First-principles data

According to LAK, Mn3S2Se (space group #119) (spin-paired calculation) has a density of electronic states g(E) within roughly 0.4 eV on either side of the Fermi level of 0.648 states/eV per atom.